Simulation summary

M06-SX gives Sr8Bi3SbO2 (Amm2) (remark: doubtful: it includes the strain energy of another functional's geometry) an excess enthalpy over a mechanical mixture of I4/mmm Sr4Bi2O and I4/mmm Sr4Sb2O of 0.599 meV atom⁻¹.